Computed values

crystal, symmetry, case, functional, remark, result, lab value
AgCu3Ni2Sn2, Amm2, -, MACE-MPA-0 (machine-learned potential), -, heat of formation 0.0 eV/atom, -
ScRh₆C₂Te₂, Pm, -, r2SCAN, doubtful: it includes the strain energy of another functional's geometry, heat of formation -0.1 eV/atom, -
Sc2InAl3N6, Cm, "-4.5% biaxial strain in the (001) plane, other dimensions held", PBEsol, -, electron effective mass 0.50 m0, -
InGaN₂, P3m1, -, PBE, -, electron effective mass 0.06 m0, -
GaB₄As₅, Imm2, at a pressure of 0.5 GPa, PBEsol, -, a 3.475 angstrom; length of lattice vector b 17.53 angstrom; c 4.957 angstrom; density ρ 5.361 g cm⁻³; average nearest-neighbor distance 2.105 angstrom, -
NbPtS2Se2, C2/m, -, LDA, doubtful: it includes the strain energy of another functional's geometry, heat of formation -0.5 eV/atom, -
Sn₃GeO₈, Pmm2, -, BLYP+D3, doubtful: it includes the strain energy of another functional's geometry, energy relative to the Immm ordering 7.241 meV per atom, -
inverse perovskite Lu₃InN, -, -, r2SCAN, -, D(E) averaged from about 0.2 eV below to about 0.2 eV above EF 0.382 states/eV per atom, -
W3MoO12, Pmm2, -1.2% uniaxial strain along [010], PBE, -, distance from O to its farthest first-shell neighbor 1.910 angstrom; ⟨ε⊥⟩ 0.469 %, -
Lu₂GaAlO₆, R3, -, HSE06, -, calculated band gap 6.0 eV, -
zinc-blende ZrC, F-43m, -, LDA, -, bulk modulus B 161 GPa, "ZrC (cubic, Fm-3m): bulk modulus = 223 GPa (polycrystal, 293 K)"
Pb₂ZrTiO₆, P4mm, -, r²SCAN+rVV10, -, calculated lowest direct bandgap 2.885 eV, -
B3N2P, Imm2, +3% shear strain between [001] and [100], HSE06@PBE, -, calculated lowest direct bandgap 1.669 eV, -
HfSiC₂, R3m, -, PBE, without LO-TO splitting, highest-frequency Γ mode without LO–TO splitting 765 cm^-1, -
WMoTe4, -, "sheet, -1.2% biaxial strain in its plane", revTPSS, -, calculated lowest direct bandgap 1.248 eV, -
CaZnC2O6, R-3, -, PBE0@PBE, -, calculated band gap 7.0 eV, -
LiScAs₂O₇, C2, -, SevenNet-0 (machine-learned potential), -, average volume per atom 13 A^3/atom, -
NbGe, F4̄3m, -, MS2, -, calculated band gap 0.0 eV, -
W₄SeTe₇, P3m1, -3% [11̄00] uniaxial strain, rev-vdW-DF2, -, electron effective mass 0.44 m0, -
CoGe, R3̄m, "+1% (112̄0) biaxial strain, out-of-plane dimension fixed", rev-vdW-DF2, -, D(E) averaged from about 0.2 eV below to about 0.2 eV above EF 0.858 states/eV per atom; average vF 3.399 10⁵ m/s; spin polarization ratio near the Fermi energy -19.84 %; highest spin moment of any atom 0.262 Bohr magnetons, -
wurtzite BeTe, -, -2.25% (0001) biaxial strain, PBEsol, -, a 3.859 angstrom; c 6.571 angstrom; density ρ 5.355 g cm⁻³; average nearest-neighbor distance 2.388 angstrom; shortest Be–neighbor distance in the first coordination shell 2.388 angstrom; distance from Be to its farthest first-shell neighbor 2.427 angstrom, "unstrained BeTe (zincblende, F-43m): density = 5.09 g/cm³ (calculated density)"
GeBi₃SbTe₇, P3m1, -, rev-vdW-DF2, -, heat of formation -0.2 eV/atom, -
Os4GeSi3, R3, "+3% biaxial strain in the (11-20) plane, other dimensions held", PBE, doubtful, harmonic mean of the directional hole effective masses 0.722 m0, -
Mn2SeTe, P-6m2, -2.4% uniaxial strain along [0001], AM05, -, average vF 3.137 10⁵ m/s; highest spin moment of any atom 3.741 Bohr magnetons, -
Hg₂Cd₂O₃Se, P4/mmm, -, PBEsol, without LO-TO splitting, highest-frequency Γ mode without LO–TO splitting 548 cm^-1, -
PbZnSSe, P4/mmm, -, LDA, -, heat of formation -0.4 eV/atom, -
Ti2NiCu, P21/m, -0.75% uniaxial strain along [001], EAM (force field), -, "ΔE vs. the undeformed cell 0.171 meV per atom; σ (uniaxial, tension positive) -0.493 GPa", -
LiFeO₂, R3̄m, -, PBEsol, doubtful: the cell is unstable against strain in DFT, stiffness matrix element C11 175.7 GPa; stiffness matrix element C12 231.3 GPa; stiffness matrix element C13 90.44 GPa; stiffness matrix element C33 229.6 GPa; stiffness matrix element C44 63.72 GPa, -
HfSn₃S₇Se, P3m1, -, PBE+D3(BJ), -, calculated band gap 0.7 eV, -
Ba₂NbTiO₆, P4/mmm, "+2% (110) biaxial strain, out-of-plane dimension fixed", PBEsol, -, D(E) averaged from about 0.2 eV below to about 0.2 eV above EF 0.214 states/eV per atom; ΔE vs. the undeformed cell 12.69 meV per atom; half-trace of the in-plane stress tensor (compression negative) 7.667 GPa, -
CaTiO₃, R3m, -, PBE, -, heat of formation -3.1 eV/atom, CaTiO3 (Pnma): formation enthalpy = -1660.6 kJ/mol (298 K)
Al₃PSb₂, P3m1, -, PBEsol, -, average volume per atom 26 A^3/atom, -